Simulation summary

[HSE06] (010)-oriented S5SeSr6 surface in C2/m, 19.1 Å thick: ionization potential = 4.63 eV
[PET-OMAD-S (machine-learned potential)] Cd3HgMg4S2Se6 in Cm: shear modulus (Hill average) = 13.42 GPa, Young's modulus (Hill average) = 36.97 GPa, highest zone-centre vibration of the computed cell = 341.1 cm⁻¹, energy of mixing from Cd2Mg2SSe3 and Hg2Mg2SSe3 in the P3m1 structure = -2.055 meV/atom, Poisson's ratio (Hill average) = 0.378, longitudinal speed of sound in a polycrystal = 3.843 km/s
[LDA+SOC] (010)-oriented Fe3Si4 surface in C2/m, 3.6 Å thick: work function = 4.88 eV
[LDA] PbSnS2 in P-1, neutral Pb vacancy, 32-atom cell, from the pure elements (remark: doubtful: it includes the strain energy of another functional's geometry): defect formation energy = 1.55 eV
[r2SCAN] BeCdSSe in P3m1: volume = 21.0 Å³ per atom
[optPBE-vdW] CaCo2PSi in I4mm, substitutional ruthenium impurity at the cobalt site (Ru_Co), substituted fraction x = 1/10 (remark: doubtful: it includes the strain energy of another functional's geometry): substitution energy = -0.14 eV
[PBEsol+D3] Cd2Hg2STe3 in Cm: computed gap between filled and empty levels = 0.000 eV
[PBEsol] wolframite-type MgO4W, substitutional niobium impurity at the tungsten site (Nb_W), substituted fraction x = 1/4: net spin moment of the cell = 0.999 μB, largest spin moment on one atom = 0.126 μB